First-principles data

When Ca3Pd2 (space group R-3) (r2SCAN structure) is calculated with LAK, the average Fermi velocity is 4.78 ×10⁵ m/s.